Simulation summary

Task: estimate the DFT-HSE06 result for a (110)-oriented surface of cubic ScAgZn2 in Fm-3m (film thickness 18.0 Å).
Answer: electronic DOS in a window of about ±0.2 eV centered on the Fermi energy 0.282 states/eV per atom

Task: estimate the HISS result for Y4Co2Pd in C2/m.
Answer: calculated VBM–CBM gap 0.00 eV

Q: What does DFT-r2SCAN give for rhombohedral Y2Ir3Ga in R-3m?
A: The electronic DOS in a window of about ±0.4 eV centered on the Fermi energy is 0.592 states/eV per atom.

Task: estimate the DFT-r2SCAN result for tetragonal ZnSn2 in I4/mcm.
Answer: electronic DOS in a window of about ±0.4 eV centered on the Fermi energy 0.394 states/eV per atom

Q: What does AM05 give for the (101) surface of Ba5Mg4In4 in C2/m (4.7 Å film)?
A: The work function Φ is 1.10 eV.

Q: What does vdW-DF2 give for a cobalt dopant on a chromium site (4-fold site) in monoclinic Ca2Cr2O5 in Cm (site fraction 1/8) (remark: not the ground state)?
A: The cell spin magnetic moment is 22.96 μB and the maximum site-projected spin moment is 2.702 μB.

Q: What does DFT-r2SCAN give for a neutral vacancy on the iridium sublattice (site 1 of 2) in tetragonal MnIr3 in I4/mmm (32-site supercell, μ_Mn at the Mn-rich limit)?
A: The ΔEf is 1.88 eV.

Task: estimate the DFT-HSE06 result for a (0001) surface slab of NbRu3 (around 9 angstroms thick, outermost ruthenium swapped out for copper).
Answer: electronic DOS in a window of about ±0.2 eV centered on the Fermi energy 0.569 states/eV per atom

Q: What does MS1 give for Se substituting for O (site 3 of 6) in delta′-SrSiO3 in P21/c (1 in 24)?
A: The calculated largest energy gap near the Fermi level is 4.712 eV and the calculated E_LUMO − E_HOMO is 4.712 eV.

Q: What does r²SCAN+D3(BJ) give for a chlorine dopant on a sulfur site in trigonal ordered GaTe0.25Se0.5S0.25 in P3m1 (site fraction 1/4) (remark: doubtful)?
A: The substitutional energy is 0.96 eV.

Q: What does PET-OMat-S (machine-learned potential) give for tetragonal FeRhPd in P4/nmm?
A: The elastic stiffness constant C44 is 165.2 GPa, the Hill-averaged Poisson ratio is 0.293, the longitudinal wave velocity of the polycrystalline aggregate is 6.311 km s⁻¹, the transverse sound velocity vt of the polycrystalline aggregate is 3.414 km s⁻¹ and the θD from elastic constants is 481.5 K.

Q: What does DFT-r2SCAN give for monoclinic Sr4Mg2BiP3 in Cm?
A: The D_calc is 3.994 g/cm³, the average nearest-neighbour interatomic distance is 2.819 Å, the a-axis lattice constant is 16.68 Å, the length of lattice vector b is 4.436 Å, the c lattice constant is 7.880 Å and the angle β between the conventional lattice vectors a and c is 91.41 degrees.

Q: What does HSEsol give for a (100)-oriented surface of monoclinic V2IrTe6 in C2/m (film thickness 9.6 Å) (remark: doubtful)?
A: The work function Φ is 5.27 eV.

Q: What does rSCAN give for BiNbO4 in I41/a (remark: doubtful: it includes the strain energy of another functional's geometry)?
A: The enthalpy of formation is -2.24 eV atom⁻¹.

Q: What does DFT-r2SCAN give for CsRbAgSb in P21/m?
A: The calculated largest energy gap near the Fermi level is 1.401 eV and the calculated E_LUMO − E_HOMO is 1.401 eV.

Q: What does DFT-HSE06 give for Mo2GaC MAX phase in P6_3/mmc?
A: The electronic DOS in a window of about ±0.2 eV centered on the Fermi energy is 0.444 states/eV per atom.